With DFT (r2SCAN), we obtain for ScHfTaO6 in P42nm (at 600 K) a median free path (heat carriers) of 16 nm, a median speed (heat carriers) of 3.1 km/s and a median lifetime (heat carriers) of 4.5 ps.
Calculations on epsilon-Fe2O3 with hybrid DFT (HSE06) yield an electronic permittivity of 5.60, a refractive index of 2.37, a birefringence of 0.027, a reflectance below the gap of 0.165 and an electronic polarisability of 7.72 Å³ per formula unit. In the lab, Fe2O3 (haematite, R-3c) shows a size of the birefringence of 0.28 (at 589 nm). In the lab, Fe2O3 (α, R-3c) shows an electronic permittivity of 6.7 (along c, 298 K, infrared-active phonon modes) and a refractive index of 3.08 (at 535 nm, interference layer reflectometry).
With DFT (r2SCAN), we obtain for Sn2ZnCdCu4S8 in P-42m a highest polar longitudinal frequency of 356 cm-1.
Calculations on Bi2MnInO6 (bismuth manganese indium oxide) in P1 with r2SCAN+U and HSE06 yield a highest polar longitudinal frequency of 662 cm-1.
Calculations on Ga4SnS7 in Pc with DFT (r2SCAN) (remark: signs depend on the cell's orientation) yield a piezoelectric strain coefficient (d31) of -1.4 pC/N, a piezoelectric strain coefficient (d32) of 3.0 pC/N, a piezoelectric strain coefficient (d33) of -4.2 pC/N and a piezoelectric strain coefficient (d35) of -5.5 pC/N.
Calculations on BaTb2O4 (barium terbium oxide) in Pnma with DFT (r2SCAN) yield a static dielectric constant of 18.7.
With DFT (r2SCAN), we obtain for NaMnAs (sodium manganese arsenide) in P4/nmm (at 600 K) a median free path (heat carriers) of 9.6 nm, a median speed (heat carriers) of 2.3 km/s and a median lifetime (heat carriers) of 3.9 ps.
Calculations on Sr3LaCr2Mo2O12 in Pm with r2SCAN+U and HSE06 (remark: has imaginary modes) yield an electronic permittivity of 6.14, a refractive index of 2.48, a birefringence of 0.090, a reflectance below the gap of 0.181, an electronic polarisability of 36.7 Å³ per formula unit and a highest polar longitudinal frequency of 804 cm-1.